{"formula": "transition state in the aqueous cleavage of the Ge-H bond of Ge(GeH3)2(OH)-H (a cluster model of germanium) by water", "case": "3 further explicit waters, in pure water, direct path with no adduct; at this point: Ge-O forms, Ge-H breaks and 3 H transfers", "xc": "B3LYP-D4/C-PCM", "Ge–H(leaving group) distance [Å]": 1.800, "imaginary-mode frequency νi (magnitude) [cm-1]": 620, "incipient Ge–O bond length [Å]": 1.877, "entering group–reaction centre–leaving group angle [degrees]": 83}
{"formula": "gaseous GeF(OH)3", "case": "name: fluorotrihydroxygermane", "xc": "binary-encounter-Bethe (BEB) theory on Hartree-Fock orbitals with an ωB97M-V threshold", "remark": "not checked against measurements", "rate coefficient for ionization by electron impact (Maxwell–Boltzmann distribution, k_BT_e = 2 eV) [m³/s]": 3.5e-17, "rate coefficient for ionization by electron impact (Maxwell–Boltzmann distribution, k_BT_e = 3 eV) [m³/s]": 5e-16, "rate coefficient for ionization by electron impact (Maxwell–Boltzmann distribution, k_BT_e = 5 eV) [m³/s]": 5.1e-15, "rate coefficient for ionization by electron impact (Maxwell–Boltzmann distribution, k_BT_e = 10 eV) [m³/s]": 3.8e-14}
{"formula": "low-density amorphous SiO2 network", "case": "one He atom", "xc": "r2SCAN+rVV10", "remark": "not checked against measurements; the glass is a bond-switching model", "median over 5 cells of the minimum solution energy (relative to the free gas, negative if bound) [eV]": -0.04, "median solution energy over 5 cells with zero-point correction (most favourable site in each, relative to the free gas, negative if bound) [eV]": -0.03}
{"formula": "dissociation of adsorbed C2H2 into 2 adsorbed CH on Rh(111) at an I precoverage of 4.0 nm⁻²", "case": "cell cross-section 1.01 nm^2", "xc": "optB88-vdW//rev-vdW-DF2", "remark": "the same calculation in rev-vdW-DF2 missed its lab check on clean surfaces' barriers; any barrier to entering the layer is left out; only an estimate, as no saddle converged", "energy of the activated complex relative to the reactant in the gas phase [eV]": -1.57}
{"formula": "amorphous multicomponent oxide with In, Ga and Zn cations in a mole ratio of 5:1:3", "case": "O atom (bonded to 3 In and 1 Ga at 1.85 to 2.40 Å), defect-free, melt-quenched sample 1", "xc": "LAK on r2SCAN geometries", "remark": "such values missed their lab check; a learned potential made the glass", "NQCC C_Q for ¹⁷O [MHz]": 2.44}
{"formula": "one Fe atom on a free-standing octahedral (1T) HfS2 monolayer missing one S atom from its upper face", "xc": "rev-vdW-DF2 on r2SCAN+rVV10 geometries", "remark": "not checked against measurements; assumes that the spin changes freely", "activation energy for passing through the sheet from above, starting from the landing site [eV]": 1.35, "activation energy for passing through the sheet from below, starting from the landing site [eV]": 1.76}
{"formula": "non-crystalline InGaZnO4 with 6.9 surface OH per nm²", "case": "reaction O-H* + O-BCl2* → (O)2BCl* + HCl (later ligand exchange; following O-H* + BCl3 → O-BCl2* + HCl; the grafted B is bonded to one O and one OH of the surface), periodic surface cell, 1.16 nm²", "xc": "r2SCAN+rVV10", "remark": "one patch of a glass that a learned potential made; the initial surface has a lower form", "zero-point correction to ΔE_rxn, to the separated products [eV]": -0.14}
{"formula": "a-Si2N2O", "case": "reaction Si-N + NH3 → Si-NH2 + H-N of one molecule with one Si-N bond, a single typical 1.75 Å bond between the attacked Si (bound to 4 N) and the leaving N (bound to 3 Si, angles to the bond 90° and 151°)", "xc": "r2SCAN+rVV10", "remark": "this method missed its lab check on reaction energies; a learned potential made the glass", "ΔG_rxn (25 °C, each gas at 1 bar) [eV]": 2.73, "ΔG_rxn (400 °C, each gas at 1 bar) [eV]": 3.39, "ΔG_rxn (900 °C, each gas at 1 bar) [eV]": 4.25}
{"formula": "splitting of adsorbed CH3CHC into adsorbed CH2CHC and one hydrogen adatom on the silicon-terminated (10-11) plane of hexagonal MoSi2", "xc": "rev-vdW-DF2", "remark": "not checked against measurements", "ΔE_rxn (species adsorbed separately) [eV]": 0.12}
{"formula": "an isolated pair of neutral Zr and Pb atoms", "case": "lowest electronic state found, positive if the Pb end is positive", "xc": "scalar-relativistic r2SCAN", "dipole moment at a separation of 0.8 Å [D]": -5.12, "dipole moment at a separation of 0.9 Å [D]": -5.26, "dipole moment at a separation of 1 Å [D]": -5.71, "dipole moment at a separation of 1.1 Å [D]": -6.19, "dipole moment at a separation of 1.2 Å [D]": -6.44, "dipole moment at a separation of 1.3 Å [D]": -6.34}
{"formula": "gaseous CH2FCHF", "case": "name: 1,2-difluoroethyl radical", "xc": "ωB97M-V without VV10//ωB97X-D3(BJ)", "remark": "not checked against measurements", "mean electronic polarisability at zero frequency [Å^3]": 4.36}
{"formula": "aniline adsorbed on β-Si3N4(0001) with 6.0 OH and 6.0 NH per nm²", "case": "coverage 0.67 per nm², intact", "xc": "ωB97M-V//r2SCAN+rVV10", "remark": "not checked against measurements; the surface is metastable, as it has a lower form", "Ead (negative values indicate attraction to the surface) [eV]": -0.80}
{"formula": "CH3CH adsorbate on the Si termination of HfSi(210) (axis convention b < c < a)", "xc": "rev-vdW-DF2", "shortest C–Si bond length between adsorbate and surface [Å]": 1.91, "shortest C–Hf bond length between adsorbate and surface [Å]": 2.33, "shortest H–Hf bond length between adsorbate and surface [Å]": 2.17, "r_max(C–H), adsorbate-internal bonds [Å]": 1.14, "d(C–C) in the adsorbate [Å]": 1.52}
{"formula": "clean Mo(110)", "case": "reaction MoCl5 → MoCl4* + Cl* at a full inhibitor layer of diethyl disulfide (bound by Et2S2 → 2 C2H5S*; 2.6 per nm²), less one molecule per cell,, 10 Pa gas pressure, 1.54 nm² cell", "xc": "transition-state theory on rev-vdW-DF2//r2SCAN+rVV10", "remark": "not checked against measurements; an unconfirmed saddle; the inhibitors move aside, over an unknown barrier; the product can fall back, so it assumes a further step that takes 1 s; with estimated vibrations", "log10 of the site-normalized net reaction rate in s⁻¹ at 250 °C, with competing channels neglected": 1.1, "log10 of the site-normalized net reaction rate in s⁻¹ at 400 °C, with competing channels neglected": 0.8, "log10 of the site-normalized net reaction rate in s⁻¹ at 550 °C, with competing channels neglected": 0.7}
{"formula": "Si(OEt)4 adsorbed on Si(100)-(2×1), with one H on each dimer atom", "case": "molecular adsorbate, areal density 0.85 nm⁻²", "xc": "r2SCAN+rVV10", "shortest non-bonded adsorbate O to surface H distance [Å]": 2.48}
{"formula": "InN(11-20) clean surface", "case": "reaction GaCl(g) → GaCl* (adsorption of a growth species), periodic surface cell, 1.40 nm²", "xc": "HSE06-D3(BJ)//r2SCAN+rVV10", "remark": "not checked against measurements", "adsorption energy Ead (more negative means stronger binding) [eV]": -2.47}